First-principles data

- TiCuGe (space group Pnma): r²SCAN average self-force constant of Ti 132 N/m, average self-force constant of Cu 120 N/m, average self-force constant of Ge 186 N/m